Computed values

At the r²SCAN+rVV10 level, ZrMo3N4 in P-6m2 (P3m1-type order, 6% pairs of dissimilar atoms) shows an E_f of -0.76 eV atom⁻¹.